First-principles data

amorphous Ga-Zn oxide (Ga:Zn = 1:1), O atom (bonded to 2 Ga and 1 Zn at 1.82 to 2.02 Å), defect-free, quenched sample 7; LAK on r2SCAN geometries (remark: such values missed their lab check; a learned potential made the glass); quadrupole coupling C_Q of ¹⁷O: 4.54 MHz
amorphous Ga-Zn mixed oxide with a molar Ga-to-Zn ratio of 5:1, O atom (neighbours Ga at 1.91 Å (which has 4 O), Ga at 1.92 Å (4 O), Ga at 1.95 Å (5 O); 1.63 Å from the defect) at an O vacancy (charge +2; the missing O was bonded to 2 Ga and 1 Zn; nearest metals Ga at 1.8 Å, Zn at 2.4 Å, Ga at 2.5 Å, Ga at 3.2 Å and Ga at 3.5 Å); HSE06 on r2SCAN geometries (remark: such values missed their lab check; a learned potential made the glass); quadrupole coupling C_Q of ¹⁷O: 6.17 MHz; field-gradient asymmetry η: 0.06
amorphous In-Zn mixed oxide with a molar In-to-Zn ratio of 2:1, O atom (bonded to 4 Zn; 2.73 Å from the defect) at interstitial H (charge -1; as H on metal; nearest metals Zn at 1.6 Å, Zn at 2.2 Å, Zn at 2.7 Å, In at 2.8 Å and Zn at 3.0 Å); r²SCAN (remark: such values missed their lab check; a learned potential made the glass; usually not the lowest form at this charge; includes a lasting rearrangement of the glass; the sign means little, as η is near 1); quadrupole coupling C_Q of ¹⁷O: 1.62 MHz; field-gradient asymmetry η: 0.99
amorphous In-Ga-Zn oxide (In:Ga:Zn = 1:2:1), O atom (bonded to 1 In, 1 Ga and 1 Zn at 1.84 to 2.08 Å), defect-free, quenched sample 7; LAK on r2SCAN geometries (remark: such values missed their lab check; a learned potential made the glass); quadrupole coupling C_Q of ¹⁷O: 3.65 MHz
amorphous In-Zn oxide (In:Zn = 1:2), O atom (bonded to 2 In and 2 Zn at 1.92 to 2.21 Å), defect-free, quenched sample 7; r2SCAN with semicore states (remark: such values missed their lab check; a learned potential made the glass); quadrupole coupling C_Q of ¹⁷O: -1.30 MHz
amorphous 1:1:2 indium-gallium-zinc oxide, O atom (bonded to 2 In and 1 Ga at 1.86 to 2.11 Å), quenched sample no. 7, free of defects; r2SCAN with semicore states (remark: such values missed their lab check; a learned potential made the glass); quadrupole coupling C_Q of ¹⁷O: 4.52 MHz
amorphous In-Ga-Zn oxide (In:Ga:Zn = 10:1:1), O atom (bonded to 4 In; 3.21 Å from the defect) at an O vacancy holding one H (charge +1; as H on metal; the missing O was bonded to 2 In and 1 Ga; nearest metals Ga at 2.0 Å, In at 2.3 Å, In at 2.7 Å, Zn at 3.7 Å and Ga at 3.8 Å); r²SCAN (remark: such values missed their lab check; a learned potential made the glass); quadrupole coupling C_Q of ¹⁷O: 2.59 MHz; field-gradient asymmetry η: 0.82
amorphous 3:1:1 indium-gallium-zinc oxide, O atom (bonded to 3 In and 1 Zn; to 3 In without the defect; 3.28 Å from the defect) at interstitial H (charge -1; as a hydroxyl; nearest metals Ga at 2.5 Å, In at 2.7 Å, Ga at 2.7 Å, In at 2.9 Å and Ga at 3.1 Å); LAK on r2SCAN geometries (remark: such values missed their lab check; a learned potential made the glass; it may ionize in a larger cell; metals trap two of the electrons, and in HSE06 such forms are almost never as stable as charge +1; includes a lasting rearrangement of the glass); quadrupole coupling C_Q of ¹⁷O: 3.86 MHz
amorphous Ga-Zn oxide (Ga:Zn = 1:2), O atom (of a hydroxyl; neighbours Ga at 1.88 Å (which has 4 O), Zn at 1.96 Å (4 O); H at 0.993 Å; 0.99 Å from the defect) at interstitial H (charge +1; as a hydroxyl; nearest metals Zn at 2.4 Å, Ga at 2.4 Å, Zn at 2.5 Å, Zn at 2.7 Å and Ga at 2.9 Å); LAK on r2SCAN geometries (remark: such values missed their lab check; a learned potential made the glass); quadrupole coupling C_Q of ¹⁷O: 5.74 MHz; field-gradient asymmetry η: 0.79
amorphous Ga-Zn mixed oxide with a molar Ga-to-Zn ratio of 1:5, O atom (bonded to 1 Ga and 3 Zn at 1.87 to 2.28 Å), quenched sample no. 6, free of defects; r2SCAN with semicore states (remark: such values missed their lab check; a learned potential made the glass); quadrupole coupling C_Q of ¹⁷O: 3.27 MHz
amorphous In-Ga oxide (In:Ga = 3:1), O atom (bonded to 3 In at 2.05 to 2.12 Å), defect-free, quenched sample 8; r2SCAN with semicore states (remark: such values missed their lab check; a learned potential made the glass); quadrupole coupling C_Q of ¹⁷O: 5.40 MHz
amorphous In-Ga mixed oxide with a molar In-to-Ga ratio of 1:5, O atom (bonded to 1 In and 2 Ga; 3.79 Å from the defect) at an O vacancy (charge 0; the missing O was bonded to 1 In and 2 Ga; nearest metals Ga at 1.3 Å, Ga at 1.8 Å, In at 2.4 Å, Ga at 3.3 Å and Ga at 3.6 Å); r²SCAN (remark: such values missed their lab check; a learned potential made the glass); quadrupole coupling C_Q of ¹⁷O: 5.69 MHz; field-gradient asymmetry η: 0.29
amorphous 3:2:1 indium-gallium-zinc oxide, O atom (bonded to 3 In; 3.17 Å from the defect) at an O vacancy holding one H (charge +1; as H on metal; the missing O was bonded to 3 In and 1 Ga; nearest metals In at 2.1 Å, In at 2.3 Å, In at 2.3 Å, Ga at 2.4 Å and Ga at 3.7 Å); LAK on r2SCAN geometries (remark: such values missed their lab check; a learned potential made the glass); quadrupole coupling C_Q of ¹⁷O: 4.20 MHz
amorphous In-Ga mixed oxide with a molar In-to-Ga ratio of 1:2, O atom (bonded to 3 Ga; 3.36 Å from the defect) at interstitial H (charge -1; as a hydroxyl; nearest metals Ga at 2.4 Å, Ga at 2.5 Å, Ga at 2.7 Å, Ga at 2.8 Å and In at 3.2 Å); HSE06 on r2SCAN geometries (remark: such values missed their lab check; a learned potential made the glass; it may ionize in a larger cell; metals trap two of the electrons, and in HSE06 such forms are almost never as stable as charge +1); quadrupole coupling C_Q of ¹⁷O: 5.03 MHz
low-density a-InGaZnO₄ (ρ = 4.75 g/cm³), O atom (bonded to 2 In and 2 Zn; 3.89 Å from the defect) at an O vacancy (charge +2; the missing O was bonded to 2 Ga and 2 Zn; nearest metals Ga at 1.7 Å, Zn at 2.1 Å, Ga at 2.5 Å, Zn at 2.7 Å and Ga at 3.1 Å); LAK on r2SCAN geometries (remark: such values missed their lab check; a learned potential made the glass; includes a lasting rearrangement of the glass); quadrupole coupling C_Q of ¹⁷O: -2.48 MHz
amorphous 2:1:2 indium-gallium-zinc oxide, O atom (bonded to 2 In and 1 Zn; 3.15 Å from the defect) at interstitial H (charge -1; as a hydroxyl; nearest metals Zn at 2.5 Å, In at 2.7 Å, In at 2.8 Å, In at 3.0 Å and Zn at 3.1 Å); HSE06 on r2SCAN geometries (remark: such values missed their lab check; a learned potential made the glass; metals trap two of the electrons, and in HSE06 such forms are almost never as stable as charge +1; includes a lasting rearrangement of the glass); quadrupole coupling C_Q of ¹⁷O: 4.61 MHz
amorphous 2:3:1 indium-gallium-zinc oxide, O atom (bonded to 2 In and 2 Ga at 1.87 to 2.18 Å), quenched sample no. 4, free of defects; LAK on r2SCAN geometries (remark: such values missed their lab check; a learned potential made the glass); quadrupole coupling C_Q of ¹⁷O: 1.96 MHz
amorphous Ga-Zn mixed oxide with a molar Ga-to-Zn ratio of 2:1, O atom (bonded to 3 Ga; 3.45 Å from the defect) at an O vacancy holding one H (charge -1; as H on metal; the missing O was bonded to 2 Ga and 1 Zn; nearest metals Ga at 1.6 Å, Zn at 1.8 Å, Ga at 3.1 Å, Zn at 3.4 Å and Ga at 3.5 Å); r²SCAN (remark: such values missed their lab check; a learned potential made the glass; metals trap two of the electrons); quadrupole coupling C_Q of ¹⁷O: 5.89 MHz; field-gradient asymmetry η: 0.50
amorphous 2:1:3 indium-gallium-zinc oxide, O atom (bonded to 1 In, 1 Ga and 2 Zn; 3.58 Å from the defect) at an O vacancy holding one H (charge -1; as H on metal; the missing O was bonded to 2 In and 2 Zn; nearest metals Zn at 1.5 Å, In at 1.7 Å, Zn at 2.1 Å, In at 2.5 Å and In at 3.5 Å); HSE06 on r2SCAN geometries (remark: such values missed their lab check; a learned potential made the glass; it may ionize in a larger cell; metals trap two of the electrons, and in HSE06 such forms are almost never as stable as charge +1); quadrupole coupling C_Q of ¹⁷O: 2.94 MHz
amorphous In-Zn mixed oxide with a molar In-to-Zn ratio of 5:1, O atom (bonded to 4 In; 3.10 Å from the defect) at an O vacancy (charge 0; the missing O was bonded to 3 In; nearest metals In at 1.6 Å, In at 1.9 Å, In at 2.1 Å, In at 3.6 Å and In at 3.6 Å); HSE06 on r2SCAN geometries (remark: such values missed their lab check; a learned potential made the glass); quadrupole coupling C_Q of ¹⁷O: 1.48 MHz
amorphous In-Zn mixed oxide with a molar In-to-Zn ratio of 1:5, O atom (bonded to 4 Zn at 1.84 to 2.21 Å), quenched sample no. 6, free of defects; LAK on r2SCAN geometries (remark: such values missed their lab check; a learned potential made the glass); quadrupole coupling C_Q of ¹⁷O: 2.85 MHz
amorphous In-Zn oxide (In:Zn = 1:1), O atom (bonded to 2 In and 2 Zn; 3.35 Å from the defect) (the higher in coupling of 2 such) at an O vacancy (charge 0; the missing O was bonded to 1 In and 2 Zn; nearest metals Zn at 1.7 Å, In at 1.8 Å, Zn at 2.3 Å, Zn at 3.4 Å and Zn at 3.5 Å); LAK on r2SCAN geometries (remark: such values missed their lab check; a learned potential made the glass; the structure isn't a minimum in HSE06); quadrupole coupling C_Q of ¹⁷O: 2.56 MHz
amorphous In-Ga oxide (In:Ga = 1:1), O atom (bonded to 1 In and 2 Ga; 3.27 Å from the defect) at an O vacancy (charge +2; the missing O was bonded to 1 In and 2 Ga; nearest metals Ga at 2.1 Å, In at 2.3 Å, Ga at 2.4 Å, Ga at 3.0 Å and In at 3.5 Å); LAK on r2SCAN geometries (remark: such values missed their lab check; a learned potential made the glass); quadrupole coupling C_Q of ¹⁷O: 5.62 MHz
amorphous In-Ga mixed oxide with a molar In-to-Ga ratio of 2:1, O atom (bonded to 4 In; 3.44 Å from the defect) at an O vacancy holding one H (charge +1; as H on metal; the missing O was bonded to 1 In and 2 Ga; nearest metals Ga at 1.9 Å, Ga at 2.5 Å, In at 2.6 Å, In at 2.9 Å and Ga at 3.6 Å); HSE06 on r2SCAN geometries (remark: such values missed their lab check; a learned potential made the glass); quadrupole coupling C_Q of ¹⁷O: 3.33 MHz